Simulation summary

TlBa2LaF8 in I-4m2 by r2SCAN+SOC => spin-splitting energy ΔE (VB) 1 meV, spin-orbit-induced spin splitting in the conduction band 9 meV
LaNi4Cu8 in I4/mmm, tetragonal by r2SCAN => imaginary part of the interband dielectric function at 0.5 eV 94, imaginary part of the interband dielectric function at 0.75 eV 61, imaginary part of the interband dielectric function at 1 eV 35, imaginary part of the interband dielectric function at 1.25 eV 28, imaginary part of the interband dielectric function at 1.5 eV 24, imaginary part of the interband dielectric function at 2 eV 18
Tl2PtBr2Cl2 in Pmm2, orthorhombic by r2SCAN+rVV10 => ΔH_f -0.8 eV atom⁻¹
CsCuHfSe2S in Cmcm, orthorhombic by r2SCAN+rVV10 => absolute value of eQV_zz/h at the copper nucleus 11.1 MHz, Cu NQR frequency ν_NQR (highest line) 5.85 MHz, Hf-site V_zz -4.04 ×10²¹ V/m², EFG asymmetry parameter η at the Hf site 0.88, absolute value of eQV_zz/h at the hafnium nucleus 329 MHz, Hf NQR frequency ν_NQR (highest line) 64.7 MHz
K3PO4 (TKP) in Pnma, orthorhombic by r2SCAN shifted to the HSE06 gap => n_a(589 nm) 1.55, index of refraction along b at a wavelength of 589 nm 1.54, index of refraction for c-polarized light (589 nm) 1.55 [measured: refractive index 1.5]
RbBeScS3 in Cmcm, orthorhombic by r2SCAN => ΔH_f -1.8 eV atom⁻¹
Na4ZnAs2 in R-3m, rhombohedral by r2SCAN+rVV10 shifted to the HSE06 gap => n_o(589 nm) 2.58, index of refraction for c-polarized light (589 nm) 3.50
Ag6TeS2 in C2/m, monoclinic by r2SCAN+rVV10 => imaginary part of the interband dielectric function at 3 eV 7.2, imaginary part of the interband dielectric function at 5 eV 5.6
Ba2Au3Ga4Sn in P-4m2, tetragonal, recoil-free γ-ray resonance absorption by tin-119 by r2SCAN => Sn Mössbauer isomer shift with respect to CaSnO3 or SnO2 2.19 mm/s, Mössbauer quadrupole splitting of tin 1.36 mm/s, Sn-site V_zz -16.4 ×10²¹ V/m², EFG asymmetry parameter η at the Sn site 0.00
C14H14CuN4O8 in P-1, triclinic by r2SCAN+rVV10 => energy above the ground-state hull 216 meV/atom, cohesive energy 4.98 eV atom⁻¹, density 1.99 g/cm³
Ba4Zn in Pm-3m, cubic by r2SCAN => magnetic moment per atom 0.1 μB per atom
Rb2GeTeO6 in R3, rhombohedral by r2SCAN => electron effective mass for density of states calculations 0.50 mₑ, N_c at room temperature 9e+18 per cm³, splitting between the lowest and second-lowest conduction bands 2.78 eV, effective mass of a hole (m*_h) 8.0 mₑ, m*_DOS,h 22 mₑ, N_v at room temperature 2.6e+21 per cm³
CaSn2S5 in Pmmn, orthorhombic by r2SCAN+rVV10 => average Bader volume of Ca 13.9 Å3, average Bader volume of Sn 18.1 Å3, average Bader volume of S 32.0 Å3
β-uranyl dihydroxide by r2SCAN+rVV10 shifted to the HSE06 gap => direct absorption onset at α = 1 μm⁻¹ 4.79 eV, calculated excess of the optical onset over the energy gap 0.06 eV, direct absorption onset at α = 10 μm⁻¹ 5.32 eV, linear absorption coefficient (direct transitions, 589 nm) 0.00 per μm, limiting efficiency of a 0.5-micrometre-thick solar cell based on the direct absorption spectrum 0.0 %
ZnMnIn2O6 in R3, rhombohedral by r2SCAN+U => absolute value of eQV_zz/h at the manganese nucleus 0.446 MHz, Mn NQR frequency ν_NQR (highest line) 0.134 MHz
double perovskite Pr2MgIrO6 by r2SCAN => Ir local moment (4f moments not included) 0.47 μB